First-principles data

## a-In–Ga–Zn–O with cation ratio In:Ga:Zn = 1:3:2, 12 O atoms (those within 4 Å of the defect) at an O vacancy holding one H (charge -1; as H on metal; the missing O was bonded to 1 In, 1 Ga and 1 Zn; nearest metals Zn at 1.8 Å, In at 2.3 Å, Ga at 2.8 Å, Zn at 3.2 Å and Ga at 3.5 Å)
r²SCAN results
remark: not checked against measurements; a learned potential made the glass; metals trap two of the electrons, and in HSE06 such forms are almost never as stable as charge +1; includes a lasting rearrangement of the glass; without the cell's charged background, about 0.2 eV higher per unit of positive charge
mean initial-state O 1s binding-energy shift (relative to the same atoms without the defect): -0.04 eV

## amorphous InGaZnO4, 10 non-hydroxyl O atoms (those within 4 Å of the defect) at interstitial H (charge -1; as a hydroxyl; nearest metals Ga at 2.3 Å, Ga at 2.4 Å, Ga at 2.7 Å, Zn at 2.7 Å and Zn at 2.7 Å)
r²SCAN results
remark: not checked against measurements; a learned potential made the glass; the structure isn't a minimum in HSE06; it may ionize in a larger cell; metals trap two of the electrons, and in HSE06 such forms are almost never as stable as charge +1; includes a lasting rearrangement of the glass; without the cell's charged background, about 0.2 eV higher per unit of positive charge
mean initial-state O 1s binding-energy shift (relative to the same atoms without the defect): 0.09 eV

## amorphous Ga2O3, 14 O atoms (those within 4 Å of the defect) at an O vacancy (charge +2; the missing O was bonded to 3 Ga; nearest metals Ga at 1.9 Å, Ga at 2.1 Å, Ga at 2.3 Å, Ga at 3.0 Å and Ga at 3.1 Å)
r²SCAN results
remark: not checked against measurements; a learned potential made the glass; includes a lasting rearrangement of the glass; without the cell's charged background, about 0.2 eV higher per unit of positive charge
mean initial-state O 1s binding-energy shift (relative to the same atoms without the defect): 0.00 eV

## a-In–Ga–Zn–O with cation ratio In:Ga:Zn = 1:1:2, 12 non-hydroxyl O atoms (those within 4 Å of the defect) at interstitial H (charge +1; as a hydroxyl; nearest metals Ga at 2.4 Å, Zn at 2.6 Å, Zn at 2.8 Å, Ga at 2.8 Å and In at 3.0 Å)
r²SCAN results
remark: not checked against measurements; a learned potential made the glass; without the cell's charged background, about 0.2 eV higher per unit of positive charge
mean initial-state O 1s binding-energy shift (relative to the same atoms without the defect): 0.10 eV

## amorphous In-Ga-Zn oxide (In:Ga:Zn = 1:2:1), 12 non-hydroxyl O atoms (those within 4 Å of the defect) at interstitial H (charge +1; as a hydroxyl; nearest metals In at 2.5 Å, Ga at 2.5 Å, In at 2.6 Å, Ga at 3.0 Å and Ga at 3.0 Å)
r²SCAN results
remark: not checked against measurements; a learned potential made the glass; includes a lasting rearrangement of the glass; without the cell's charged background, about 0.2 eV higher per unit of positive charge
mean initial-state O 1s binding-energy shift (relative to the same atoms without the defect): 0.07 eV

## a-In–Ga–Zn–O with cation ratio In:Ga:Zn = 1:3:6, 13 O atoms (those within 4 Å of the defect) at an O vacancy holding one H (charge +1; as H on metal; the missing O was bonded to 1 Ga and 2 Zn; nearest metals Ga at 1.8 Å, Zn at 1.9 Å, Zn at 2.3 Å, Zn at 2.6 Å and Ga at 3.3 Å)
r²SCAN results
remark: not checked against measurements; a learned potential made the glass; without the cell's charged background, about 0.2 eV higher per unit of positive charge
mean initial-state O 1s binding-energy shift (relative to the same atoms without the defect): 0.21 eV

## a-In–Ga–Zn–O with cation ratio In:Ga:Zn = 2:1:2, 13 O atoms (those within 4 Å of the defect) at an O vacancy holding one H (charge +1; as H on metal; the missing O was bonded to 2 In and 2 Zn; nearest metals Zn at 1.8 Å, Zn at 1.9 Å, In at 2.2 Å, In at 2.6 Å and Ga at 3.4 Å)
r²SCAN results
remark: not checked against measurements; a learned potential made the glass; without the cell's charged background, about 0.2 eV higher per unit of positive charge
mean initial-state O 1s binding-energy shift (relative to the same atoms without the defect): 0.09 eV

## amorphous In-Zn oxide (In:Zn = 1:1), 90 O atoms, defect-free, quenched sample 4
r²SCAN results
remark: not checked against measurements; a learned potential made the glass
mean initial-state O 1s binding-energy shift (of the 5 bonded to 1 In and 2 Zn, relative to the mean of all): -0.37 eV
mean initial-state O 1s binding-energy shift (of the 16 bonded to 1 In and 3 Zn, relative to the mean of all): 0.13 eV

## amorphous In-Ga-Zn oxide (In:Ga:Zn = 2:1:1), 12 non-hydroxyl O atoms (those within 4 Å of the defect) at interstitial H (charge +1; as a hydroxyl; nearest metals In at 2.6 Å, In at 2.7 Å, In at 2.7 Å, Zn at 2.8 Å and Ga at 3.2 Å)
r²SCAN results
remark: not checked against measurements; a learned potential made the glass; without the cell's charged background, about 0.2 eV higher per unit of positive charge
mean initial-state O 1s binding-energy shift (relative to the same atoms without the defect): 0.17 eV

## amorphous In$_{2}$O$_{3}$ (a-In$_{2}$O$_{3}$), 12 non-hydroxyl O atoms (those within 4 Å of the defect) at interstitial H (charge +1; as a hydroxyl; nearest metals In at 2.5 Å, In at 2.5 Å, In at 2.7 Å, In at 2.8 Å and In at 2.9 Å)
r²SCAN results
remark: not checked against measurements; a learned potential made the glass; without the cell's charged background, about 0.2 eV higher per unit of positive charge
mean initial-state O 1s binding-energy shift (relative to the same atoms without the defect): 0.13 eV

## indium gallium oxide (amorphous, 3 In per 1 Ga), 11 non-hydroxyl O atoms (those within 4 Å of the defect) at interstitial H (charge +1; as a hydroxyl; nearest metals Ga at 2.4 Å, In at 2.5 Å, Ga at 2.5 Å, In at 2.6 Å and In at 3.3 Å)
r²SCAN results
remark: not checked against measurements; a learned potential made the glass; without the cell's charged background, about 0.2 eV higher per unit of positive charge
mean initial-state O 1s binding-energy shift (relative to the same atoms without the defect): 0.09 eV

## all-amorphous HfO$_{2}$-on-Al$_{2}$O$_{3}$ stack, model's 15 O atoms bonded to two Hf and one Al in the amorphous HfO2 in a stack
PBEsol on HSE06 geometries results
remark: atoms' shifts narrowly missed their lab check; one small model of the interface
mean initial-state O 1s binding-energy shift (relative to the mean line inside the amorphous HfO2): -0.06 eV
lowest initial-state O 1s binding-energy shift (relative to the mean line inside the amorphous HfO2): -0.45 eV
highest initial-state O 1s binding-energy shift (relative to the mean line inside the amorphous HfO2): 0.24 eV